DFT results

ZnInGaO₄ (IGZO) in R3m, Hf_In center, ordered approximant, 1e20 defects/cc, each with charge +1, excl. free-carrier scattering, directional avg. | r2SCAN + T-matrix and Boltzmann transport (remark: this method missed its lab check on dopants that give free carriers; the defect's scattering is probably a little low; the real, disordered material conducts heat much less well) | lattice thermal conductivity at 300 K (with only the defect's force-constant change): 23.6 W/(m K)
otherwise H-covered Ge(110), reaction SiH2Cl* → SiH* + HCl(g) (elimination from an adsorbed fragment; the group's Cl leaves with one of its own H atoms) at two bonded surface atoms (Ge-SiH2Cl and Ge-H), 1.36 nm² cell | ωB97M-V//r2SCAN+rVV10 with a CCSD(T) cluster correction (remark: not checked against measurements) | activation barrier: 3.19 eV | reverse barrier (from the adsorbed products): 0.32 eV | overall barrier (largest rise from any state to a later one, desorption included): 3.19 eV
monoclinic hafnium(IV) oxide, Si_Hf center, spin magnetic moments of 1 and 0 μB in charge states -1 and -2, respectively | HISS (remark: such barriers missed their lab check, and real ones can be far lower) | classical capture barrier from the configuration-coordinate curves (electron capture at charge -1): 0.05 eV | Marcus capture barrier (electron capture at charge -1): 0.05 eV
wurtzite-type ZnO with beryllium substituted on 8.33% of the cation sites, (0001) epitaxial film, -3% biaxial strain, alloy modeled by one Zn₄₄Be₄O₄₈ SQS | r²SCAN (remark: not checked against measurements) | electromechanical coupling kt²: 3.2 %